Computed values

We ran r2SCAN meta-GGA on the bcc Mo Σ11 (332)[1-10] symmetric tilt grain boundary containing Zn (substituting for Mo 0.7 Å from the boundary plane, one solute atom per 0.93 nm²) (remark: this method missed its lab check) and found that its segregation energy relative to a substitutional site in bulk Mo (negative = favorable segregation) is -0.66 eV.